Simulation summary

adsorbate-free Cu(111), Co atom (in C11H10Co2O5; bonded to 4 C, and to 3 Cu of the surface) of the adsorbed product of the step CCTBA → CO* + C11H10Co2O5* (CCTBA dissociates at its Co-C bond), coverage 1.14 per nm²; r2SCAN+rVV10 (remark: the product may have lower forms); shortest Co–C bond length: 1.76 Å; longest Co–C bond length: 1.93 Å; minimum adsorbate–substrate bond length d(Co–Cu): 2.48 Å; longest Co–Cu(surf) bond length: 2.55 Å; height h above the top non-H atom of the adsorbate-free slab: 2.1 Å
Zr3Al in Pm-3m, No. 221, N-vacancy pair (N_i–V_Al); PBEsol + defect scattering theory (remark: not checked against measurements; probably only metastable against splitting into two defects); residual resistivity increase per at.% of defects, dilute limit: 15.5 μΩ cm per at.%
4H-SiC in P63mc, vanadium (V, which isn't a vacancy) on Si's site next to a vacancy of C, 4H polytype, charge 0, spin 1/2, on the hexagonal site of C and the hexagonal site of Si, about Cs symmetry, nucleus: V with 3 C at 2.05 Å, part of the defect and with the most spin; DD-PBE0 on HSE06 geometries (remark: transition-metal guests' couplings missed their lab check; the orbital term is left out, and may be large); isotropic part of the ⁵¹V A tensor: -66.4 MHz; b(⁵¹V) (A_∥ = a + 2b): -43.3 MHz
Zn2SnO4 (P4122) doped to 3.1×10²¹ cm⁻³ with In on the Zn sublattice (12.5% of sites), periodic array of neutral dopants, site beside 4 O, at the undoped r2SCAN lattice, site symmetry 2; DFT (r2SCAN) (remark: not checked against measurements; another form is close in energy, and other methods may prefer it); mean In nearest-neighbour bond length: 2.070 Å; smallest interatomic separation between In and its nearest neighbors (NN): 2.056 Å; maximum nearest-neighbor (NN) distance d_max of In: 2.084 Å; deviation of the indium position from the ideal site: 0.00 Å; average first-nearest-neighbor (1NN) distance at the host site prior to substitution: 1.994 Å; mean linear strain ε_lin if the fixed-cell constraint were released: 1.141 %
ZnF2(110) + 1 ZnF2 unit, reaction Zn(HCOO)2* → Zn(HCOO)2(g) at the added Zn atom (originally bonded to 5 F), 1.65 nm² cell; HSE06-D3(BJ)//r2SCAN+rVV10 (remark: not checked against measurements); desorption energy of the etching product: 2.75 eV
InGaZnO4 in the amorphous state, In atom (bonded to 6 O; 2.89 Å from the defect) at an O vacancy holding one H (charge -1; as H on metal; the missing O was bonded to 2 Ga and 1 Zn; nearest metals Ga at 1.5 Å, Ga at 1.5 Å, Zn at 2.0 Å, Zn at 3.8 Å and In at 3.8 Å); LAK on r2SCAN geometries (remark: such values missed their lab check, which had only other elements; a learned potential made the glass; metals trap two of the electrons, and in HSE06 such forms are almost never as stable as charge +1); ¹¹⁵In NMR quadrupolar coupling parameter C_Q: 153 MHz
amorphous phase of In-Ga-Zn-O with 3:1:1 cation stoichiometry, O atom (bonded to 2 In and 1 Ga at 1.78 to 2.18 Å), defect-free, quenched sample 5; r2SCAN with semicore states (remark: such values missed their lab check; a learned potential made the glass); ¹⁷O NMR quadrupolar coupling parameter C_Q: 4.52 MHz
reactant complex of the gas-phase oxidative addition IrCp + HCl → IrHCpCl, triplet; PW6B95-D3(BJ)//ωB97X-D3(BJ) (remark: not checked against measurements; strong spin-orbit coupling is left out); enthalpy change from the free reactants at 298 K: -85.4 kJ/mol
silicon (Si), Ge-F pair (Ge_Si–F_i), net spin 1 μB at charge 0 and 0 μB at charge -1, in a metastable form at charge -1; DFT (r2SCAN) (remark: one charge is never the lowest (negative U); it has rearranged away from the named sites; the pair isn't bound at some charges; one charge would lose its carrier to a band; such energies were too low in their lab check); classical (Franck-Condon) emission energy for radiative hole capture at charge -1: 0.77 eV
α-AlF3(01-12) at its sixfold site, reaction AlH* + F* + SiH4(g) → AlH2* + SiH3F(g) at a top Al atom (originally bonded to 6 F), 1.92 nm² cell; RPBE//r2SCAN+rVV10 (remark: not checked against measurements); reaction energy of ligand uptake: 0.87 eV
O at an interstitial site in amorphous In-Zn oxide (In:Zn = 1:2 at. ratio), at a site where it rests at charge 0 as a peroxide ion, with O bonded to Zn at 1.97 Å, Zn at 2.08 Å, and O bonded to In at 2.13 Å, In at 2.23 Å, Zn at 2.42 Å; HSE06 (relaxed in HSE06) (remark: a learned potential made the glass; not checked against measurements, and a related check on crystals missed; one site in one model; includes a lasting rearrangement of the glass); effective electron–electron correlation energy U: -0.78 eV
divanadium nitride (V2N) in P-31m, No. 162, Au dopant on a vanadium site (Au_V); DFT (r2SCAN) (remark: not checked against measurements); solution energy of Au relative to bulk Au and bulk V: 4.50 eV
gas-phase dissociative ionization e⁻ + SH(NMe2) → SH + NMe2⁺ (rearranged) + 2 e⁻; CCSD(T)//ωB97X-D3(BJ) (remark: not checked against measurements); thermochemical reaction threshold ΔE(0 K): 8.26 eV
AlH2F at Al-terminated ZrAl3(110) (D0₂₃ phase); optB88-vdW//rev-vdW-DF2 (remark: the same calculation in rev-vdW-DF2 missed its lab check on binding energies); ΔG of adsorption at 200 °C and a pressure of 10 Pa, harmonic adsorbate model: -0.72 eV; ΔG of adsorption at 300 °C and a pressure of 10 Pa, harmonic adsorbate model: -0.46 eV; ΔG of adsorption at 400 °C and a pressure of 10 Pa, harmonic adsorbate model: -0.20 eV
Zn and Hf co-doped wurtzite GaN (8.33% and 8.33% of cation sites, respectively), (0001) film at +2% biaxial strain, one quasi-random Ga40Zn4Hf4N48 cell; r2SCAN+rVV10; unit-cell volume per cation site: 23.93 Å3; unit-cell c/a ratio: 1.560; internal parameter u averaged over the cell: 0.3860; mean in-plane stress (tensile positive): 7.4 GPa
heavily doped GaP (F-43m) with 3.12% substitution of Ga by Mg ([Mg] = 7.7×10²⁰ cm⁻³), periodic array of neutral dopants, at the undoped r2SCAN lattice, no spin-orbit coupling; LAK on r2SCAN geometries (remark: not checked against measurements); rigid-band E_V − E_F of the undoped host at the same hole density: 0.208 eV; DOS(E_F) of the pristine host under equivalent rigid-band hole doping: 5.7e+21 per eV per cm³
gaseous methylamine (MeNH2), C atom (bonded to 3 H and N), isolated molecule; CCSD(T) with a fixed core hole on r2SCAN+rVV10 geometries; shift in C 1s core ionisation energy relative to carbon attached to 4 H in CH4 gas: 0.74 eV
H-decorated O vacancy near the interface of amorphous Al2O3 on amorphous InGa3Zn2O8, 1.2 Å into the amorphous Al2O3 from interface 1; hybrid DFT (HSE06) (remark: one site in one model; one charge is only metastable; the defect moves or rebonds away from this site; this method missed its lab check); (+1/0) charge transition level above the VBM of amorphous InGa3Zn2O8: 4.74 eV; (+1/-1) charge transition level above the VBM of amorphous InGa3Zn2O8: 4.10 eV
amorphous In-Zn mixed oxide with a molar In-to-Zn ratio of 5:1, O atom (bonded to 3 In; 3.15 Å from the defect) at an O vacancy (charge +2; the missing O was bonded to 3 In; nearest metals In at 2.3 Å, In at 2.5 Å, In at 3.2 Å, In at 3.6 Å and In at 3.7 Å); HSE06 on r2SCAN geometries (remark: such values missed their lab check; a learned potential made the glass; includes a lasting rearrangement of the glass); ¹⁷O NMR quadrupolar coupling parameter C_Q: 5.37 MHz
reactant adduct in the vapor-phase protolysis step MoO(NH2)2Cl2 + NH3 → MoO(NH2)3Cl + HCl, singlet; ωB97X-D3(BJ); relative entropy at 298 K and 1 bar (vs. separated reactants): -138.4 J/(mol K); Σq_Hirshfeld (atoms of reactant 1): -0.22 e
HZO (HfZrO4) in Cmmm, No. 65, Sr dopant on a Zr site (Sr_Zr), with the pure elements as reservoirs; rev-vdW-DF2 with HSE06 band edges (remark: not checked against measurements); formation energy ΔE_f with the Fermi level at the center of the bandgap: 3.99 eV; energetically most favorable charge state, Fermi level halfway between VBM and CBM: -2 e
interstitial Ni in amorphous MgAl2O4, charge -1, Fermi level at mid-gap, mean over cells' lowest sites; DFT (r2SCAN) (remark: not checked against measurements; a learned potential made the glass); solution energy with bulk nickel as the reference state: 4.29 eV; E_sol (ref. free Ni atom): -0.30 eV
N-incorporated SiO2 on the polar surfaces of 4H-SiC, Si atom (bonded to 1 H at 1.71 Å and 3 C at 1.83 to 1.85 Å; bonded to the added H; 0.9 Å into the 4H-SiC from the interface at the Si face (0001) of 4H-SiC) at an O vacancy with added H (charge +1; 0.8 Å into the amorphous SiO2 from the interface at the Si face (0001) of 4H-SiC) in a stack; HSE06 ΔSCF (remark: atoms' shifts narrowly missed their lab check; one small model of the interface; a lower structure may be missing; the frozen core made Si's shifts 12% too large in test molecules); XPS binding-energy shift of Si 2p from the same atom's defect-free value: 0.89 eV
A-lanthanum oxide, Zr dopant on a La site (Zr_La), charge 0, spin 1/2, about Cs symmetry, nucleus: Zr with 5 O at 2.06 to 2.17 Å, part of the defect and with the most spin; hybrid DFT (HSE06) (remark: hardly checked against measurements for such a metal; this charge is never the stable one; the orbital term is left out, and may be large; the isotropic part lacks core polarization); ⁹¹Zr anisotropic hyperfine coupling constant b (A∥ = a + 2b): -6.95 MHz